Calculated properties

* tetragonal Zn₄NiCuGa₂ (P4/mmm, No. 123): LDA (remark: doubtful) mean density of states in a window of roughly ±0.2 eV centred on EF 0.303 states/eV per atom
* Zr3Ti3C2N4 (Pmm2): r2SCAN lattice parameter a 3.153 angstrom, b-axis length 4.478 angstrom, c-axis length 9.474 angstrom, mass density 6.174 g/cm3, nearest-neighbor distance averaged over all atoms 2.186 angstrom, shortest center-to-vertex distance in the N coordination polyhedron 2.143 angstrom
* trigonal GeSb₄S₇ (P-3m1, No. 164), (0001)-plane biaxial strain: +1.5%: rev-vdW-DF2 volume 23.9 Å³/atom
* monoclinic Sn₂H₂Cl₄ (P2₁/c, No. 14), external pressure of 1.5 GPa: HSE06 conduction-band effective mass 1.21 m0
* orthorhombic K₅FeO₄ (Pmmn, No. 59): PBE+U net magnetic moment μ 0.50 μB per atom
* Sc6GeTe3Se2 (C2/m): MACE-MPA-0 (machine-learned potential) B0 63 GPa
* trigonal CoNi₃Cu₂ (P3m1, No. 156), uniaxial strain ε = +1.2% along [11-20]: PBEsol lattice parameter a 2.464 angstrom, c-axis length 12.12 angstrom, mass density 9.352 g/cm3, nearest-neighbor distance averaged over all atoms 2.448 angstrom, shortest center-to-vertex distance in the Co coordination polyhedron 2.432 angstrom, distance from Co to its farthest first-shell neighbor 2.496 angstrom
* monoclinic RbAuCl₄ (rubidium tetrachloroaurate) (P2₁/c, No. 14): PBEsol conduction-band effective mass 1.04 m0
* Ru2CoNi2Al3 (R3m), +2% uniaxial strain along [1-100]: PBEsol lattice parameter a 4.146 angstrom, c-axis length 20.09 angstrom, mass density 7.772 g/cm3, nearest-neighbor distance averaged over all atoms 2.487 angstrom, shortest center-to-vertex distance in the Ru coordination polyhedron 2.457 angstrom, distance from Ru to its farthest first-shell neighbor 2.945 angstrom
* rhombohedral Sr₂SnI₆ (R-3m, No. 166), external pressure of 1 GPa: rev-vdW-DF2 volume 41.1 Å³/atom
* rhombohedral ScRh₄In₃ (R-3m, No. 166): PBEsol+DMFT largest lasting magnetic moment of any d shell in the paramagnetic regime 0.065 μ_B, largest instantaneous d-shell magnetic moment 1.153 μ_B, mass enhancement m*/m 1.105
* tetragonal SmSF (P4/nmm, No. 129), external pressure of 16 GPa: PBEsol lattice parameter a 3.690 angstrom, c-axis length 6.556 angstrom, mass density 7.494 g/cm3, nearest-neighbor distance averaged over all atoms 2.490 angstrom, shortest center-to-vertex distance in the Sm coordination polyhedron 2.381 angstrom, distance from Sm to its farthest first-shell neighbor 2.381 angstrom; vs lab value: SmSF (PbFCl type, P4/nmm) at ambient pressure: a = 3.87, c = 6.88 Å (X-ray powder diffraction); SmSF (tetragonal PbFCl type, P4/nmm) at ambient pressure: density = 6.49 g/cm³ (X-ray density)